First-principles data

When a CdCl₂(0001)/TiS₃(001) stack, coincidence cell 2 is calculated with r2SCAN+rVV10, the work of separation is 0.251 J/m², the shortest distance across is 3.55 Å and the interface dipole is 0.0139 eV.
We ran r2SCAN+rVV10 on a Cu(110)/LiO(11-20) stack (remark: this method failed a lab check: work of separation) and found that its work of separation is 2.01 J/m².